Calculated properties

formula & system & functional & remark & stable charge from the valence band maximum to the conduction band minimum of InAs [e] \\
\hline
vacant oxygen site near the boundary between the Al$_2$O$_3$ overlayer and indium-terminated InAs(001) & 4.5 Å into the amorphous Al2O3 from interface 2, the lower cation-terminated (001) face of InAs against Al2O3, at a site bonded to 3 Al & HISS & one site in one model; shallow levels aren't counted; includes a wider rearrangement of the stack; a nearby site is lower; a lower state of another sort isn't counted; a lower structure may be missing & 2 \\
interstitial hydrogen near the interface of a HfO$_2$ layer on In-terminated InAs(001) & 1.8 Å into the InAs from interface 1, the upper cation-terminated (001) face of InAs against HfO2, bonded to 1 O at charge +1, bonded to 1 In at charge -1 & r²SCAN & one site in one model; shallow levels aren't counted; its depth differs with its charge & 1 \\